Within r2SCAN on HSE06 geometries, a nickel-for-silicon substitution in 3C-carborundum (F-43m) (3C polytype, charge 0, spin 1, about Cs symmetry, nucleus: Ni with 4 C at 1.95 to 1.96 Å, part of the defect and with the most spin) (remark: not checked against measurements) is found to have a C_Q(⁶¹Ni) of 39.9 MHz.
A nickel-for-silicon substitution in sinoite (disilicon dinitride oxide) (charge -2, spin 1, about C1 symmetry, nucleus: Ni with 1 O at 1.88 Å and 3 N at 1.93 to 1.96 Å, part of the defect and with the most spin) was studied in PBEsol on HSE06 geometries (remark: not checked against measurements; the sign means little, as η is near 1), where its C_Q(⁶¹Ni) equals 32.2 MHz.